Simulation summary

Within r²SCAN+rVV10, the etch step *Mo + *NH2 + HF(g) → *Mo-F + NH3(g) (HF turning NH2 into NH3; once the site has reacted with 2 HF) on clean β-Mo2N(001) surface (simulation cell with a 1.44 nm² cross-section parallel to the surface) (remark: its electronic state is in doubt; r2SCAN+rVV10's magnetism here may be an artefact; the surface is metastable, as it has a lower form) is found to have a Mo-F distance of the newly formed bond in the product of 2.19 angstrom.